Calculated properties

[a mean-field microkinetic model on RPBE//rev-vdW-DF2 (worse than guessing on published processes)] thermal ALD of MoSi2 on Si-terminated hexagonal MoSi2(10-11) from Mo((CH3)3CN)2(N(CH3)2)2, then SiCl4, then H2, doses: 10 Pa for 2 s then 100 Pa for 10 s then 100 Pa for 10 s, with 5 s purges (remark: this model missed its lab check; growth from the precursor alone may be false; the model has no sink for the precursor's carbon, so any that stays limits growth; some by-products' volatility is assumed; saturation is unsure, as dense layers rebuild the surface; no growth of MoSi2; that may be false, as this functional puts deposition too far uphill): net number of Mo atoms deposited per unit area per cycle at 400 °C = 0.00 atoms/nm², net number of Si atoms deposited per unit area per cycle at 400 °C = 0.00 atoms/nm²
[a mean-field microkinetic model on rev-vdW-DF2 (worse than guessing on published processes)] thermal ABC-type ALD of Mo5Si3 (A = Mo(C6H6)2, B = Si2Cl6, C = H2) on Si-terminated Mo5Si3(110), doses: 10 Pa for 2 s then 100 Pa for 10 s then 100 Pa for 10 s, with 5 s purges (remark: this model missed its lab check; the model has no sink for the precursor's carbon, so any that stays limits growth; no growth of Mo5Si3, with solid MoC favoured; that may be false, as this functional puts deposition too far uphill; the lack of growth may be false, as a ligand can't leave in the model): net number of Mo atoms deposited per unit area per cycle at 400 °C = 0.022 atoms/nm², net number of Si atoms deposited per unit area per cycle at 400 °C = 0.00 atoms/nm²
[a mean-field microkinetic model on RPBE//rev-vdW-DF2 (worse than guessing on published processes)] MoH2(EtCp)2/NH3 thermal ALD process for Mo on Mo(110), doses: 10 Pa for 2 s then 100 Pa for 10 s, with 5 s purges (remark: this model missed its lab check; the precursor already loosens a ligand as it lands; the model has no sink for the precursor's carbon, so any that stays limits growth; no growth of Mo, with solid Mo2C favoured; that may be false, as this functional puts deposition too far uphill): net number of Mo atoms deposited per unit area per cycle at 200 °C = 0.012 atoms/nm²